Simulation summary

compound & case & theory & remark & A$_{iso}$(¹⁷⁷Hf) [MHz] & ¹⁷⁷Hf anisotropic hyperfine parameter b (A∥ = a + 2b) [MHz] \\
\hline
monoclinic hafnia & complex formed by substitutional carbon on the oxygen site and substitutional carbon on the oxygen site, charge +1, spin 1/2, on the O site with 3 Hf at a mean 2.08 Å and the O site with 3 Hf at a mean 2.08 Å, about C1 symmetry, nucleus: Hf with 5 O at 2.08 to 2.18 Å and 2 C at 2.22 to 2.29 Å, 2.29 Å from the atom with the most spin & PBEsol on HSE06 geometries & hardly checked against measurements for such a metal; the orbital term is left out, and may be large; the isotropic part lacks core polarization & -15.9 & 14.7 \\